Compound  System  Theory  Remark  Result
clean Si(001)-2×1, strained by +1.5% in its plane  neutral C atom on Si's site, 2.44 nm² cell  HSE06-D3(BJ)//r2SCAN+rVV10  its k-points omit Γ, so the gap may be too wide  calculated gap of the thin slab with its surface states (with C in the third atomic layer (between the dimer rows)) 0.67 eV; highest occupied level of the slab (with C in the third atomic layer (between the dimer rows), relative to vacuum) -5.35 eV; lowest unoccupied level of the slab (with C in the third atomic layer (between the dimer rows), relative to vacuum) -4.68 eV; calculated gap of the thin slab with its surface states (with C in the third atomic layer (under a dimer row)) 0.73 eV; highest occupied level of the slab (with C in the third atomic layer (under a dimer row), relative to vacuum) -5.39 eV; lowest unoccupied level of the slab (with C in the third atomic layer (under a dimer row), relative to vacuum) -4.66 eV
otherwise hydrogen-terminated Si(001) 2x1 surface  reaction Si2H6(g) → SiH3* + SiH3* (dissociative adsorption; SiH3 goes to the Si atom and SiH3 to the Ga atom) at the two atoms of one dimer (bare Si and bare Ga), 2.36 nm² slab cell  r2SCAN+rVV10  -  r(Si-Si), bond formed, in the product geometry 2.33 Å; formed Si-Ga bond length in the final state (FS) 2.39 Å
bare Cu(111)  reaction HfCp(NMe2)3 → Hf(C5H5)(NMe2)2* + NMe2* (HfCp(NMe2)3 = (cyclopentadienyl)tris(dimethylamido)hafnium) at a full inhibitor layer of ethanol (bound by EtOH → C2H5O* + ½ H2; 4.7 per nm²), 1.48 nm² cell  r2SCAN+rVV10  a surface atom is drawn up, over an unknown barrier; an unconfirmed saddle; includes a rearrangement of the surface; the inhibitors move aside, over an unknown barrier  r‡(Hf–N) for the reacting atoms 3.49 Å; r‡(Hf–Cu) for the reacting atoms 3.50 Å; r‡(N–Cu) for the reacting atoms 2.62 Å
polar orthorhombic (Pca21) Hf₀.₅Zr₀.₅O₂ with Nb on 12.5% of the cation sites and N on 6.25% of the anion sites  0 GPa, one Hf₁₄Zr₁₄Nb₄O₆₀N₄ quasirandom supercell, spatially uniform +P to −P switching, cross-plane oxygen motion through Pbcm  r2SCAN+rVV10  -  average anion displacement during polarization switching, measured against the cations 0.683 Å; effective charge per anion over the polarisation reversal path -2.03 e
amorphous InGaZnO₄  Zn atom (neighbours O at 1.90, 1.90 and 1.92 Å; H at 1.71 Å; nearest metal Ga at 3.12 Å; 1.71 Å from the defect) at interstitial H (charge 0; as H on metal; nearest metals Zn at 1.7 Å, Zn at 2.0 Å, Ga at 2.7 Å, Zn at 2.9 Å and In at 3.2 Å)  r²SCAN  a learned potential made the glass; this form is never the stable one in HSE06  Ns↑ − Ns↓ in the atom's PAW sphere -0.008 electrons; p-projected spin density integrated over the atomic PAW sphere 0.019 electrons; nd↑ − nd↓ in the atom's PAW sphere 0.068 electrons
perovskite SrTiO₃/SrZrO₃ (111) superlattice  2 and 2 cation planes in turn, stress-free, space group Pc, pseudocubic axes a ≤ b ≤ c  GGA-PBEsol  not checked against measurements  unit-cell dimension a 3.986 Å; b 3.997 Å; lattice parameter c 3.997 Å; cell volume divided by the number of formula units 63.68 Å³; average bond angle at anions shared by neighboring octahedra 161.6 °; largest cell-angle deviation Δθ_max from 90° 0.2 °
p(2×2)-O/Ir(111) (0.25 ML, fcc hollow)  surface Ir atom (bonded to 9 Ir, and to Si of the adsorbate; 1.2 Å below the adsorbate-free surface's top heavy atom) beside reacted SiH2Cl2 (split into ClHSi (on Ir and O), OH (with O from the slab, with no bond to the surface) and Cl (on Ir)), adsorption density 0.98 nm⁻²  r2SCAN on r2SCAN+rVV10 geometries  other products may be lower  Bader charge on Ir in the ground state -0.57 e; QTAIM charge of Ir in the presence of the core hole, including the hole's charge -0.69 e
gaseous B2H6  name: diborane  PBE0-D3(BJ)//ωB97X-D3(BJ)  -  IP_vert 11.72 eV; first adiabatic ionization energy 10.85 eV